{"compound": "BiSb", "space_group": "P63mc", "method": "PBE", "density of electronic states g(E) within roughly 0.2 eV on either side of the Fermi level [states/eV per atom]": 0.337, "avg. Fermi velocity v_F [10⁵ m/s]": 3.233}